baddeleyite-type hafnia, complex of W substituting for Hf and Si substituting for Hf, charge -1, spin 1/2, about C1 symmetry, nucleus: Hf with 7 O at 2.05 to 2.26 Å, 3.37 Å from the atom with the most spin
functional: PBEsol on HSE06 geometries
remark: hardly checked against measurements for such a metal; may be spin-contaminated; the isotropic part lacks core polarization
isotropic hyperfine coupling constant of ¹⁷⁷Hf: 30.2 MHz
dipolar ¹⁷⁷Hf hyperfine coupling constant T (A∥ = a_iso + 2T): -0.81 MHz